Compound, Space group, Method, Result
Ba2MoO4, Pnma, DFT (r2SCAN), magnetic moment 0.0 μB/atom
Ca4Ru3VO14, C2, r2SCAN+U, density 4.67 g/cm³; energy above competing phases 51 meV/atom